Calculated properties

compound; space group; case; theory; remark; result
Y5Bi4S; I4/m; (110) surface, 13.6 Å film; DFT-LDA; doubtful; density of states within about 0.2 eV of the Fermi level 0.281 states/eV per atom
AuLaN; No. 129; -; TM; -; density of states within about 0.2 eV of the Fermi level 0.315 states/eV per atom
Zn₃La₂Mg₃ (11-20); No. 160; 7.5 Å thick film; DFT (PBEsol); -; density of states within about 0.2 eV of the Fermi level 0.730 states/eV per atom
Bi₂Sn₂Ca (001); No. 63; 6.9 Å thick film; DFT (r2SCAN); -; density of states within about 0.2 eV of the Fermi level 0.528 states/eV per atom
In₄SbSe₃ (100); No. 139; 8.8 Å thick film; DFT (r2SCAN); -; density of states within about 0.2 eV of the Fermi level 0.320 states/eV per atom
Zr₃SiO; No. 63; -; DFT (r2SCAN); -; density of states within about 0.2 eV of the Fermi level 0.327 states/eV per atom
CoMoGe; -; (001) thin film, approximately 14 Å thick, indexed in the ordered unit cell, with Ta on the outermost Mo sites; DFT (PBEsol); -; "density of states within about 0.2 eV of the Fermi level 0.966 states/eV per atom; spin polarisation near the Fermi level -2.13 %"
Sn₂Nb (001); No. 139; 4.6 Å thick film; DFT (r2SCAN); -; density of states within about 0.2 eV of the Fermi level 0.956 states/eV per atom
Ta₂Hf₂C₃ (001); No. 12; 10.6 Å thick film; DFT (r2SCAN); -; density of states within about 0.2 eV of the Fermi level 0.436 states/eV per atom
InBaP (100); No. 62; 11.4 Å thick film; SG4; -; density of states within about 0.2 eV of the Fermi level 0.438 states/eV per atom
Mo₃Ti (010); No. 65; 6.7 Å thick film; HSEsol; -; density of states within about 0.2 eV of the Fermi level 1.003 states/eV per atom
Ti2SnN; -; (11-20) film, about 8 Å thick (on the ordered crystal's own axes), with Ge for the outermost Sn; vdW-DF-cx; -; "density of states within about 0.2 eV of the Fermi level 0.607 states/eV per atom; largest spin moment on one atom 0.013 μB"